r2SCAN+rVV10 and r2SCAN run on 3R-tungsten disulfide finished: elastic stiffness C11 = 257 GPa, elastic stiffness C12 = 60.2 GPa, elastic stiffness C13 = 12.8 GPa, elastic stiffness C33 = 44.2 GPa, elastic stiffness C44 = 15.0 GPa, elastic stiffness C14 = 3.6 GPa
r²SCAN run on Au2SrF8 (I422, no. 97) finished: elastic stiffness C11 = 40.2 GPa, elastic stiffness C12 = 26.0 GPa, elastic stiffness C13 = 26.2 GPa, elastic stiffness C33 = 55.3 GPa, elastic stiffness C44 = 15.7 GPa, elastic stiffness C66 = 16.7 GPa
r2SCAN+rVV10 and HSE06 run on C4H6CuO5 (Pmn21) finished: elastic stiffness C11 = 79.0 GPa, elastic stiffness C12 = 14.7 GPa, elastic stiffness C13 = 24.1 GPa, elastic stiffness C22 = 26.2 GPa, elastic stiffness C23 = 12.1 GPa, elastic stiffness C33 = 24.7 GPa
r2SCAN+U and HSE06 run on K2VO8P2 (P4bm, no. 100) finished: elastic stiffness C11 = 174 GPa, elastic stiffness C12 = 67.6 GPa, elastic stiffness C13 = 22.9 GPa, elastic stiffness C33 = 46.8 GPa, elastic stiffness C44 = 19.0 GPa, elastic stiffness C66 = 62.3 GPa
r²SCAN run on TlNaF4 (P3121, no. 152) finished: elastic stiffness C11 = 101 GPa, elastic stiffness C12 = 45.6 GPa, elastic stiffness C13 = 54.3 GPa, elastic stiffness C33 = 84.9 GPa, elastic stiffness C44 = 36.6 GPa, elastic stiffness C14 = -11.3 GPa
r2SCAN+rVV10 and r2SCAN run on BaAu2SiS4 (I222) finished: elastic stiffness C44 = 5.4 GPa, elastic stiffness C55 = 14.2 GPa, elastic stiffness C66 = 18.9 GPa
r2SCAN+U and HSE06 run on GeV3O9 (Cc, no. 9) finished: elastic stiffness C46 = 1.3 GPa
r2SCAN and HSE06 run on SrCaCuO3 (Imm2) finished: elastic stiffness C44 = 90.7 GPa, elastic stiffness C55 = 45.1 GPa, elastic stiffness C66 = 48.6 GPa
r2SCAN+rVV10 and r2SCAN run on Sn2SeS (Pmc21, no. 26) finished: elastic stiffness C11 = 80.4 GPa, elastic stiffness C12 = 32.7 GPa, elastic stiffness C13 = 14.9 GPa, elastic stiffness C22 = 35.8 GPa, elastic stiffness C23 = 18.4 GPa, elastic stiffness C33 = 55.9 GPa
r2SCAN+rVV10 and r2SCAN run on AgCd2GaTe4 (I-42m) finished: elastic stiffness C11 = 58.5 GPa, elastic stiffness C12 = 39.0 GPa, elastic stiffness C13 = 39.8 GPa, elastic stiffness C33 = 56.7 GPa, elastic stiffness C44 = 21.0 GPa, elastic stiffness C66 = 21.3 GPa
r²SCAN run on BaSb2B2O7 (R32, no. 155) finished: elastic stiffness C11 = 184 GPa, elastic stiffness C12 = 70.3 GPa, elastic stiffness C13 = 47.8 GPa, elastic stiffness C33 = 94.5 GPa, elastic stiffness C44 = 22.5 GPa, elastic stiffness C14 = 5.9 GPa
r²SCAN run on AuAg5F4 (Cm, no. 8) finished: elastic stiffness C44 = 15.0 GPa, elastic stiffness C55 = 15.2 GPa, elastic stiffness C66 = 1.6 GPa, elastic stiffness C15 = 8.3 GPa, elastic stiffness C25 = -1.8 GPa, elastic stiffness C35 = 10.7 GPa
r²SCAN run on Be2MgSe3 (Cc, no. 9) finished: elastic stiffness C46 = -10.7 GPa
r²SCAN run on In2Na2SiS6 (Cc, no. 9) finished: elastic stiffness C11 = 41.0 GPa, elastic stiffness C12 = 24.2 GPa, elastic stiffness C13 = 19.4 GPa, elastic stiffness C22 = 30.2 GPa, elastic stiffness C23 = 13.3 GPa, elastic stiffness C33 = 44.3 GPa
r2SCAN+U+rVV10 and HSE06 run on MoCoTeO6 (P21212, no. 18) finished: elastic stiffness C44 = 18.7 GPa, elastic stiffness C55 = 25.9 GPa, elastic stiffness C66 = 53.0 GPa
r²SCAN run on Ca3ZnO4 (Pmn21) finished: elastic stiffness C11 = 137 GPa, elastic stiffness C12 = 108 GPa, elastic stiffness C13 = 58.0 GPa, elastic stiffness C22 = 136 GPa, elastic stiffness C23 = 58.2 GPa, elastic stiffness C33 = 145 GPa
r2SCAN and HSE06 run on SnMnLi2S4 (Pna21, no. 33) finished: elastic stiffness C44 = 15.6 GPa, elastic stiffness C55 = 14.1 GPa, elastic stiffness C66 = 17.0 GPa
r²SCAN run on NbTa3Li4O12 (R3, no. 146) finished: elastic stiffness C15 = 0.3 GPa
r²SCAN run on SrSi7N10 (Pc) finished: elastic stiffness C46 = -10.0 GPa
r2SCAN and PBEsol+U run on NiAsF (P21, no. 4) finished: elastic stiffness C44 = 62.5 GPa, elastic stiffness C55 = 34.3 GPa, elastic stiffness C66 = 52.7 GPa, elastic stiffness C15 = -0.3 GPa, elastic stiffness C25 = -3.8 GPa, elastic stiffness C35 = -1.6 GPa
r²SCAN run on Mg2CaAsP (P3m1, no. 156) finished: elastic stiffness C11 = 120 GPa, elastic stiffness C12 = 38.0 GPa, elastic stiffness C13 = 27.6 GPa, elastic stiffness C33 = 101 GPa, elastic stiffness C44 = 46.4 GPa, elastic stiffness C14 = -1.1 GPa
r²SCAN run on Ho(CH3ON)2(HCO2)3 (C2, no. 5) finished: elastic stiffness C11 = 82.4 GPa, elastic stiffness C12 = 32.9 GPa, elastic stiffness C13 = 29.2 GPa, elastic stiffness C22 = 45.0 GPa, elastic stiffness C23 = 26.6 GPa, elastic stiffness C33 = 68.7 GPa
r2SCAN+rVV10 and r2SCAN run on CaSb2F12 (C2, no. 5) finished: elastic stiffness C46 = -4.7 GPa
r2SCAN and PBEsol+U run on briartite (FeCu2GeS4) finished: elastic stiffness C11 = 110 GPa, elastic stiffness C12 = 74.9 GPa, elastic stiffness C13 = 66.2 GPa, elastic stiffness C33 = 110 GPa, elastic stiffness C44 = 46.5 GPa, elastic stiffness C66 = 52.9 GPa